First-principles data

## Cd3AsI2Br (Pm)
DFT-HSE06 results
theoretical band gap: 1.9 eV